Calculated properties

Calculations on a Zn atom (bonded to 4 O; 3.46 Å from the defect) at interstitial H (charge -1; as H on metal; nearest metals Zn at 1.6 Å, Zn at 1.7 Å, Zn at 2.7 Å, In at 2.9 Å and Zn at 3.2 Å) in amorphous ternary oxide containing indium and zinc in a mole ratio of 1 to 3 with r²SCAN (remark: not checked against measurements; a learned potential made the glass; usually not the lowest form at this charge; includes a lasting rearrangement of the glass; without the cell's charged background, about 0.2 eV higher per unit of positive charge; with the core hole its sign may differ) yield an initial-state Zn 1s core-level binding energy shift relative to the Zn average in the defect-free film of -0.18 eV and an initial-state Zn 1s core-level shift (CLS) from the same atom's binding energy in the pristine structure of -0.10 eV.
With r²SCAN, we obtain for a Zn atom (bonded to 4 O; 2.44 Å from the defect) at interstitial H (charge +1; as a hydroxyl; nearest metals Zn at 2.3 Å, Zn at 2.4 Å, Zn at 2.8 Å, Zn at 2.8 Å and Zn at 2.8 Å) in amorphous In-Zn oxide (In:Zn = 1:5) (remark: not checked against measurements; a learned potential made the glass; without the cell's charged background, about 0.2 eV higher per unit of positive charge; with the core hole its sign may differ) an initial-state Zn 1s core-level binding energy shift relative to the Zn average in the defect-free film of -0.02 eV and an initial-state Zn 1s core-level shift (CLS) from the same atom's binding energy in the pristine structure of -0.07 eV.
Calculations on a Zn atom (bonded to 4 O; 3.96 Å from the defect) at an O vacancy (charge 0; the missing O was bonded to 2 In, 1 Ga and 1 Zn; nearest metals In at 1.7 Å, Zn at 1.9 Å, Ga at 2.1 Å, In at 2.7 Å and Zn at 3.7 Å) in a-InGaZnO (In:Ga:Zn = 2:1:3) with r²SCAN (remark: not checked against measurements; a learned potential made the glass; with the core hole its sign may differ) yield an initial-state Zn 1s core-level binding energy shift relative to the Zn average in the defect-free film of 0.28 eV and an initial-state Zn 1s core-level shift (CLS) from the same atom's binding energy in the pristine structure of 0.09 eV.
Calculations on a Zn atom (bonded to 4 O; 3.03 Å from the defect) at interstitial H (charge -1; as H on metal; nearest metals Zn at 1.7 Å, Ga at 1.8 Å, Zn at 2.2 Å, Zn at 3.0 Å and Zn at 3.1 Å) in amorphous ternary oxide containing gallium and zinc in a mole ratio of 1 to 5 with r²SCAN (remark: not checked against measurements; a learned potential made the glass; usually not the lowest form at this charge; without the cell's charged background, about 0.2 eV higher per unit of positive charge; with the core hole its sign may differ) yield an initial-state Zn 1s core-level binding energy shift relative to the Zn average in the defect-free film of -0.38 eV and an initial-state Zn 1s core-level shift (CLS) from the same atom's binding energy in the pristine structure of -0.14 eV.
With r²SCAN, we obtain for a Zn atom (bonded to 4 O; 3.82 Å from the defect) at two interstitial H from a split H2 (charge 0; as one H on metal and a hydroxyl; the metals nearest to either H are Zn at 1.7 Å, In at 2.1 Å, Zn at 2.5 Å, Zn at 2.5 Å and In at 2.7 Å) in non-crystalline InGaZnO₄ formed by cooling at 270 kelvin per picosecond (remark: not checked against measurements; a learned potential made the glass; with the core hole its sign may differ) an initial-state Zn 1s core-level binding energy shift relative to the Zn average in the defect-free film of 0.04 eV and an initial-state Zn 1s core-level shift (CLS) from the same atom's binding energy in the pristine structure of 0.02 eV.
With r²SCAN, we obtain for a Zn atom (bonded to 4 O; 3.88 Å from the defect) at an O vacancy holding two H (charge 0; as two H on metals; the missing O was bonded to 3 In and 1 Zn; nearest metals Zn at 1.9 Å, In at 2.1 Å, In at 2.2 Å, In at 2.8 Å and In at 3.0 Å) in amorphous ternary oxide containing indium and zinc in a mole ratio of 1 to 1 (remark: not checked against measurements; a learned potential made the glass; with the core hole its sign may differ) an initial-state Zn 1s core-level binding energy shift relative to the Zn average in the defect-free film of 0.00 eV and an initial-state Zn 1s core-level shift (CLS) from the same atom's binding energy in the pristine structure of -0.07 eV.
Calculations on a Zn atom (bonded to 4 O; to 5 O without the defect; 2.76 Å from the defect) at an O vacancy (charge +2; the missing O was bonded to 1 Ga and 3 Zn; nearest metals Zn at 2.0 Å, Zn at 2.0 Å, Ga at 2.2 Å, Zn at 2.8 Å and Ga at 3.0 Å) in amorphous In-Ga-Zn oxide (In:Ga:Zn = 1:3:6) with r²SCAN (remark: not checked against measurements; a learned potential made the glass; includes a lasting rearrangement of the glass; without the cell's charged background, about 0.2 eV higher per unit of positive charge; with the core hole its sign may differ) yield an initial-state Zn 1s core-level binding energy shift relative to the Zn average in the defect-free film of 0.60 eV and an initial-state Zn 1s core-level shift (CLS) from the same atom's binding energy in the pristine structure of 0.33 eV.
Calculations on a Zn atom (bonded to 3 O; to 4 O without the defect; 1.84 Å from the defect) at an O vacancy (charge 0; the missing O was bonded to 1 Ga and 3 Zn; nearest metals Zn at 1.4 Å, Zn at 1.8 Å, Zn at 1.8 Å, Ga at 3.2 Å and Zn at 3.2 Å) in amorphous ternary oxide containing gallium and zinc in a mole ratio of 1 to 2 with r²SCAN (remark: not checked against measurements; a learned potential made the glass; includes a lasting rearrangement of the glass; with the core hole its sign may differ) yield an initial-state Zn 1s core-level binding energy shift relative to the Zn average in the defect-free film of 0.53 eV and an initial-state Zn 1s core-level shift (CLS) from the same atom's binding energy in the pristine structure of 0.66 eV.
With r²SCAN, we obtain for a Zn atom (bonded to 3 O and 1 H; to 4 O without the defect; 1.80 Å from the defect) at an O vacancy holding two H (charge +2; as one H on metal and a hydroxyl; the missing O was bonded to 1 In, 1 Ga and 2 Zn; nearest metals Ga at 1.9 Å, Zn at 2.0 Å, In at 2.6 Å, Ga at 3.3 Å and Zn at 3.5 Å) in amorphous In-Ga-Zn oxide (In:Ga:Zn = 1:1:4) (remark: not checked against measurements; a learned potential made the glass; the structure isn't a minimum in HSE06; without the cell's charged background, about 0.2 eV higher per unit of positive charge; with the core hole its sign may differ) an initial-state Zn 1s core-level binding energy shift relative to the Zn average in the defect-free film of 0.74 eV and an initial-state Zn 1s core-level shift (CLS) from the same atom's binding energy in the pristine structure of 0.70 eV.
Calculations on a Zn atom (bonded to 4 O; 2.38 Å from the defect) at interstitial H (charge -1; as a hydroxyl; nearest metals Zn at 2.2 Å, Zn at 2.3 Å, Zn at 2.4 Å, Zn at 2.5 Å and Zn at 2.8 Å) in amorphous ternary oxide containing gallium and zinc in a mole ratio of 1 to 1 with r²SCAN (remark: not checked against measurements; a learned potential made the glass; metals trap two of the electrons; includes a lasting rearrangement of the glass; without the cell's charged background, about 0.2 eV higher per unit of positive charge; with the core hole its sign may differ) yield an initial-state Zn 1s core-level binding energy shift relative to the Zn average in the defect-free film of -0.29 eV and an initial-state Zn 1s core-level shift (CLS) from the same atom's binding energy in the pristine structure of 0.06 eV.
Calculations on a Zn atom (bonded to 5 O; 3.86 Å from the defect) at an O vacancy with one H 3.9 Å away (charge -1; as H on metal; the missing O was bonded to 1 In, 2 Ga and 1 Zn; the metals nearest to the vacant site are Zn at 1.5 Å, Ga at 1.8 Å, Ga at 2.1 Å, Zn at 2.6 Å and In at 3.6 Å) in amorphous In-Ga-Zn oxide (In:Ga:Zn = 2:3:1) with r²SCAN (remark: not checked against measurements; a learned potential made the glass; metals trap two of the electrons, and in HSE06 such forms are almost never as stable as charge +1; without the cell's charged background, about 0.2 eV higher per unit of positive charge; with the core hole its sign may differ) yield an initial-state Zn 1s core-level binding energy shift relative to the Zn average in the defect-free film of 0.02 eV and an initial-state Zn 1s core-level shift (CLS) from the same atom's binding energy in the pristine structure of 0.10 eV.
Calculations on a Zn atom (bonded to 4 O; 2.83 Å from the defect) at an O vacancy (charge 0; the missing O was bonded to 1 In and 3 Zn; nearest metals Zn at 1.6 Å, In at 1.6 Å, Zn at 2.2 Å, Zn at 2.8 Å and In at 3.3 Å) in amorphous ternary oxide containing indium and zinc in a mole ratio of 1 to 2 with r²SCAN (remark: not checked against measurements; a learned potential made the glass; it may ionize in a larger cell; with the core hole its sign may differ) yield an initial-state Zn 1s core-level binding energy shift relative to the Zn average in the defect-free film of 0.05 eV and an initial-state Zn 1s core-level shift (CLS) from the same atom's binding energy in the pristine structure of 0.03 eV.
Calculations on a Zn atom (bonded to 4 O; 3.22 Å from the defect) at interstitial H (charge -1; as a hydroxyl; nearest metals Ga at 2.5 Å, Ga at 2.5 Å, Ga at 2.6 Å, Ga at 3.0 Å and Ga at 3.1 Å) in amorphous Ga-Zn oxide (Ga:Zn = 2:1) with r²SCAN (remark: not checked against measurements; a learned potential made the glass; metals trap two of the electrons; includes a lasting rearrangement of the glass; without the cell's charged background, about 0.2 eV higher per unit of positive charge; with the core hole its sign may differ) yield an initial-state Zn 1s core-level binding energy shift relative to the Zn average in the defect-free film of 0.71 eV and an initial-state Zn 1s core-level shift (CLS) from the same atom's binding energy in the pristine structure of 0.77 eV.
Calculations on a Zn atom (bonded to 4 O; 3.81 Å from the defect) at interstitial H (charge -1; as a hydroxyl; nearest metals In at 2.7 Å, Zn at 2.7 Å, Ga at 2.8 Å, Zn at 2.8 Å and Zn at 3.3 Å) in a-InGaZnO (In:Ga:Zn = 5:1:6) with r²SCAN (remark: not checked against measurements; a learned potential made the glass; it may ionize in a larger cell; metals trap two of the electrons, and in HSE06 such forms are almost never as stable as charge +1; without the cell's charged background, about 0.2 eV higher per unit of positive charge; with the core hole its sign may differ) yield an initial-state Zn 1s core-level binding energy shift relative to the Zn average in the defect-free film of 0.06 eV and an initial-state Zn 1s core-level shift (CLS) from the same atom's binding energy in the pristine structure of 0.03 eV.
With r²SCAN, we obtain for a Zn atom (with a share of the trapped electrons; neighbours O at 1.99, 2.03 and 2.18 Å; nearest metal In at 2.72 Å; 1.41 Å from the defect) at an O vacancy (charge 0; the missing O was bonded to 2 In and 2 Zn; nearest metals Zn at 1.4 Å, In at 1.8 Å, Zn at 2.3 Å, In at 3.1 Å and Zn at 3.2 Å) in a-InGaZnO (In:Ga:Zn = 1:3:2) (remark: not checked against measurements; a learned potential made the glass; with the core hole its sign may differ) an initial-state Zn 1s core-level binding energy shift relative to the Zn average in the defect-free film of 0.87 eV and an initial-state Zn 1s core-level shift (CLS) from the same atom's binding energy in the pristine structure of 0.53 eV.